First-principles data

KAgBr2 (P-3m1, #164); PET-OMAD-S (machine-learned potential); E_form: -1.07 eV per atom
K2La2Si3O10 (I4/mmm); MACE-MPA-0 (machine-learned potential); E_form: -2.83 eV per atom
Fe5Zn3Cr4O16 (C222, #21); PBE+U; E_form: -1.99 eV per atom
ordered W0.75Mo0.25S1.75Se0.25 (P3m1, #156); PET-OMat-S (machine-learned potential) (remark: doubtful: it includes the strain energy of another functional's geometry); E_form: -0.78 eV per atom
RhIr3O8 (Cmmm); PBE; E_form: -0.82 eV per atom
quartz-type GaAsO4; LDA (remark: doubtful: it includes the strain energy of another functional's geometry); E_form: -1.57 eV per atom [observed: formation enthalpy -240.6 kcal/mol (298 K)]
Ba2TiSnO6 (P4/mmm); SevenNet-l3i5+D3(BJ) (machine-learned potential); E_form: -2.75 eV per atom
KInHf2Se6 (Amm2); PET-OMat-S (machine-learned potential); E_form: -0.88 eV per atom
Cu3GeO4 (Cm); MACE-MPA-0 (machine-learned potential) (remark: doubtful: it includes the strain energy of another functional's geometry); E_form: -0.68 eV per atom
PtPd4RuSi3 (Pm); SevenNet-0 (machine-learned potential); E_form: -0.61 eV per atom
ordered Ge0.5Si0.5O2 (Cmmm, #65); PBEsol; E_form: -2.28 eV per atom
Zr8N5 (P-4m2, #115); AM05 (remark: doubtful: it includes the strain energy of another functional's geometry); E_form: -1.62 eV per atom
Mn2AlO4 (Imma, #74); PBE; E_form: -1.98 eV per atom
HfW (R-3m, #166); PBE (remark: doubtful: it includes the strain energy of another functional's geometry); E_form: 0.45 eV per atom
cubic WO3; PBEsol; E_form: -2.18 eV per atom [observed: formation enthalpy -843 kJ/mol (ReO3 type)]
GaTaC2 (P6_3mc, #186); PET-OMAD-S (machine-learned potential); E_form: 0.32 eV per atom
LaLi6Sc (R-3m, #166); PBE (remark: doubtful: it includes the strain energy of another functional's geometry); E_form: 0.22 eV per atom
Zr2NbN3 (P-3m1, #164); r²SCAN (remark: doubtful: it includes the strain energy of another functional's geometry); E_form: -1.71 eV per atom
In3PAs2 (Imm2, #44); PBE; E_form: -0.25 eV per atom
ordered Ba0.5Sr0.5FCl (R-3m, #166); PBEsol; E_form: -3.03 eV per atom
W3MoB8 (P3m1); SevenNet-l3i5 (machine-learned potential); E_form: -0.38 eV per atom
CsSb2 (Fd-3m, #227); r²SCAN (remark: doubtful); E_form: -0.27 eV per atom
ReMoSe2S2 (P3m1, #156); PBE (remark: doubtful: it includes the strain energy of another functional's geometry); E_form: -0.46 eV per atom
ScSr2TaO6 (Pmm2); PBEsol; E_form: -3.24 eV per atom